compound, space group, case, theory, remark, result
SiGe, P4122, "neutral Si-on-Ge antisite, 64-atom cell, Si-rich", DFT-PBEsol, -, defect formation enthalpy ΔHf 0.02 eV
L1₂-ordered Pd3Ag, -, -, r2SCAN+SOC, doubtful, ⟨vF⟩ 3.056 10⁵ m/s